First-principles data

DFT-r2SCAN predicts that a dilute La dopant in HfTi2C3 in Immm has a heat of solution of La of 4.10 eV, a heat of solution of La at saturation of 4.67 eV and a change of volume by one atom of La of 13.0 Å³.
DFT-r2SCAN gives a dilute La solute in HfZr3N4 in R-3m a heat of solution of La of -0.83 eV, a heat of solution of La at saturation of 1.11 eV and a change of volume by one atom of La of 10.7 Å³.
DFT-r2SCAN gives a dilute La dopant in ScTi2N3 in Immm a heat of solution of La of 1.28 eV, a heat of solution of La at saturation of 3.32 eV and a change of volume by one atom of La of 17.5 Å³.